Computed values

We ran PET-OMat-S (machine-learned potential) on CrInO4 (P-3m1) and found that its volume is 17.3 Å³/atom.